With DFT-r2SCAN, we obtain for a (100)-oriented YPd₃Au₄ surface [Immm, #71] (4.0 Å film) a DOS within ~0.2 eV of EF of 0.392 states/eV per atom.

Calculations on a (100)-oriented Ca₂Au₂Zn surface [P4/mbm, #127] (11.0 Å film) with DFT-HSE06 (remark: doubtful) yield a DOS within ~0.2 eV of EF of 0.315 states/eV per atom.

Calculations on TiIrPdCu [F-43m] with HSE12s yield a DOS within ~0.2 eV of EF of 0.234 states/eV per atom and an average electron speed at the Fermi level of 4.905 10⁵ m/s.

Calculations on the (100) surface of Sc5In2Al [I4/mmm] (6.7 Å film) with DFT-r2SCAN yield a DOS within ~0.2 eV of EF of 1.330 states/eV per atom.

Calculations on a (100)-oriented BaFeSi₃ surface [I4mm, #107] (8.5 Å film) with DFT-HSE06 yield a DOS within ~0.2 eV of EF of 0.199 states/eV per atom, a spin polarisation in the vicinity of the Fermi level of 21.28 % and a maximum local spin moment of 2.788 Bohr magnetons.

Calculations on La₃Pd₂NiSn₃ [P6̄2m, #189] with r2SCAN+rVV10 yield a DOS within ~0.2 eV of EF of 0.267 states/eV per atom.

With HSEsol, we obtain for the (101) surface of CuSn4 [P4/nbm] (4.3 Å film) a DOS within ~0.2 eV of EF of 0.351 states/eV per atom.

With DFT-PBEsol, we obtain for a (010) surface slab of Ca₂Pt₂Cd (about 9 Å thick) a DOS within ~0.2 eV of EF of 0.399 states/eV per atom.

With DFT (LDA), we obtain for a (0001)-oriented TiZn₆ surface [R3̄m, #166] (13.8 Å film) a DOS within ~0.2 eV of EF of 0.474 states/eV per atom.

Calculations on a (110) surface slab of Zr₂PdAl (about 11 Å thick, with Ga for the outermost Al) with DFT-HSE06 yield a DOS within ~0.2 eV of EF of 0.501 states/eV per atom.

Calculations on a (100)-oriented TiNb₇ surface [I4/mmm, #139] (9.2 Å film) with DFT-HSE06 yield a DOS within ~0.2 eV of EF of 1.101 states/eV per atom.

With r2SCAN+rVV10, we obtain for a (110)-oriented RuCoGaGe surface [F4̄3m, #216] (8.3 Å film) a DOS within ~0.2 eV of EF of 0.497 states/eV per atom.